Computed values

Formula	Space group	Method	net spin moment [Bohr magnetons per atom]
LiRhH3	P6_3/mmc	DFT (r2SCAN)	0.00